With r2SCAN+rVV10, we obtain for substitutional chromium on the hafnium site in 1T-hafnium disulphide [#164] a unpaired electrons (charge -1) of 3 and a local moment on the Cr atom (charge -1, in its PAW sphere) of 2.73 μB.

Calculations on the gas-phase reaction Ti(vinyl)(OMe)3 → Ti(OMe)3 + vinyl with a collision-limit estimate on CCSD(T)//PBE0-D3(BJ) (remark: not checked against measurements) yield a log10 of an upper bound on the high-pressure rate constant in s⁻¹ (200 °C) of -10.0, a log10 of an upper bound on the high-pressure rate constant in s⁻¹ (300 °C) of -4.7 and a log10 of an upper bound on the high-pressure rate constant in s⁻¹ (400 °C) of -0.9.

With r2SCAN+rVV10 + harmonic transition-state theory on rescaled r2SCAN geometries and vibrations, we obtain for carbon hopping between interstitial positions in nickel monoaluminide (NiAl) [#221] (CH₄/H₂ atmosphere at 1 bar per gas, treated as a dilute solid solution with no compound precipitation) (remark: not checked against measurements) a log10 of the permeability in atoms/(m s) (100 °C) of -31.3, a log10 of the permeability in atoms/(m s) (400 °C) of -4.9 and a log10 of the permeability in atoms/(m s) (800 °C) of 7.5.

With rev-vdW-DF2, we obtain for *CCHCHCCHC → *CCHCHC + *CHC on the Si-terminated (111) facet of C54-TiSi₂ (remark: the surface itself rearranges) a C-C distance in the transition state (breaking bond) of 2.07 Å, a magnitude of the transition state's imaginary frequency (rigid slab) of 171 cm-1, a net Bader charge on the adsorbate in the transition state of -4.64 e and a zero-point correction to the forward barrier of -0.12 eV.

With PBE0-D3(BJ)//ωB97X-D3(BJ), we obtain for the fragmentation of gaseous CH₃CHFCH₃ into CH₃CHF and CH₃⁻ upon electron capture (parent molecule: 2-fluoropropane) (remark: not checked against measurements) a thermochemical threshold energy at 0 K of 3.82 eV.

With PBE0-D3(BJ), we obtain for the gas-phase reaction ZrI(NMe2)3 → Zr(NMe2)3 + I a Zr-I distance to the leaving ligand in the reactant of 2.801 Å, a total Wiberg-Mayer bond order to the leaving ligand of 0.80, a relaxed force constant of the bond that breaks of 123 N/m, a Bader charge on the leaving ligand in the reactant of -0.68 e and an electronic dissociation energy to unrelaxed fragments of 437 kJ/mol.

With HSE06 ΔSCF, we obtain for a Hf atom (bonded to 7 O at 2.00 to 2.41 Å; 0.5 Å into the amorphous SiO2 from the SiO2/HfO2 interface nearest the channel's upper face) in a stack of HfO2/SiO2 on Si(001) (model 2) (remark: atoms' shifts narrowly missed their lab check; one small model of the interface; a final state kept from drawing electrons into an empty level; the frozen core made Hf's shifts 21% too large in test molecules; includes this model's interface dipole) a core-level Hf 4f binding-energy shift (relative to the mean line inside the amorphous HfO2) of 1.09 eV.

Calculations on an N(Ga)2(Al) dangling-bond defect near the interfaces of Si₃N₄ with the polar faces of Al₀.₂₅Ga₀.₇₅N (0.9 Å into the Al0.25Ga0.75N from interface 2, the N face, (000-1), of Al0.25Ga0.75N against Si3N4, total charge 0, reaction: N• + H2 → N-H + H) with LC-ωPBE + transition-state theory with a kT/h prefactor (remark: one path at one site in one model; the released atom ends up bonded, not free; an end point may not be fully relaxed; more than one step, with one saddle converged; not checked against measurements) yield a log10 of the zero-point-corrected forward rate per second (at 125 °C) of 9.2 and a log10 of the zero-point-corrected forward rate per second (at 400 °C) of 11.0.

Calculations on gaseous AlH(NMe2)2 (name: bis(dimethylamido)hydridoaluminium) with ωB97M-V//ωB97X-D3(BJ) yield a N 2p share of the orbital emptied by vertical ionization of 77 %, a H 1s share of the orbital emptied by vertical ionization of 19 % and a root-mean-square radius of the orbital emptied by vertical ionization of 2.3 Å.

Calculations on Pt(MeCp)Me3 adsorbed on Ir(111), with a quarter layer of O in fcc hollows (2×2) (coverage 0.98 per nm², intact) with r2SCAN+rVV10 (remark: not checked against measurements) yield an adsorption energy (negative if bound) of -1.45 eV.

With transition-state theory on rev-vdW-DF2//r2SCAN+rVV10, we obtain for CF3C2H4SH adsorbed on bare Ru(0001) (1.01 nm² cell) (remark: this method missed its lab check on desorption) a Arrhenius activation energy of molecular desorption (250 °C) of 1.58 eV, a log10 of the rate constant of molecular desorption in s⁻¹ (150 °C) of -0.3, a log10 of the rate constant of molecular desorption in s⁻¹ (250 °C) of 3.3, a log10 of the rate constant of molecular desorption in s⁻¹ (350 °C) of 5.8 and a log10 of the rate constant of molecular desorption in s⁻¹ (450 °C) of 7.5.

With transition-state theory on rev-vdW-DF2//r2SCAN+rVV10 (no better than guessing on published processes), we obtain for the initial uptake of trichloro(cyclopentadienyl)hafnium with no inhibitor on bare W(110) surface relative to amorphous SiO₂ with 4.1 OH nm⁻² (at 10 Pa precursor) (remark: this method missed its lab check on sticking probabilities; first steps on ideal surfaces, not a film's selectivity; one patch of a glass that a learned potential made; the slab has a lower form; this approach missed its lab check on selectivity; uptake on SiO2 may be too low; uptake on W(110) may be too high) a log10 of the uptake rate on W(110) over that on SiO2 (150 °C) of 2.3, a log10 of the uptake rate on W(110) over that on SiO2 (250 °C) of 3.1 and a log10 of the uptake rate on W(110) over that on SiO2 (350 °C) of 3.6.

With RPBE, we obtain for Mg/Mo(110), single adatom at a close-packed step (remark: the same calculation in r2SCAN+rVV10 missed its lab check on barriers) a hopping barrier on the upper terrace of 0.178 eV, a hopping barrier along the step's foot of 0.231 eV, a barrier for descending the step by a hop, from its upper edge of 0.525 eV and a Ehrlich-Schwoebel barrier by a hop (descent saddle less terrace saddle) of 0.444 eV.

Calculations on the aqueous cleavage of the Ge-O bond of Ge(OH)3-OGe(OH)3 (a cluster model of GeO2) by HF2⁻ with NH4⁺ (3 further explicit waters, etchant at 1 mol/L, its parts already together, associative path) with ωB97M-V/SMD//B3LYP-D4 (remark: this method missed its lab check) yield an electronic energy of the product complex relative to the separated reactants of -67.5 kJ/mol.

With r2SCAN molecular dynamics, we obtain for the Ge PKA in germanium (Ge) [#227] (single 9.95 eV recoil event, 4 Ge nearest neighbours, 144-atom supercell at 0 K, initial velocity ~3° from [1̄1̄1̄] and 69° from the vector to one of those neighbours, aimed to miss the Ge atom 4.2 Å ahead by 2.1 Å) a kinetic energy of the struck atom (at 5.19 fs) of 9.63 eV, a kinetic energy of the struck atom (at 9.67 fs) of 9.07 eV, a kinetic energy of the struck atom (at 11.96 fs) of 8.75 eV, a kinetic energy of the struck atom (at 19.09 fs) of 7.84 eV, a kinetic energy of the struck atom (at 26.62 fs) of 7.04 eV and a kinetic energy of the struck atom (at 40.15 fs) of 5.68 eV.

With r2SCAN+rVV10, we obtain for SiHMe3 adsorbed on bare Cu(111) (1.14 intact molecules per nm²) a net Bader charge on the adsorbate of 0.04 e and a work function change on adsorption of -1.00 eV.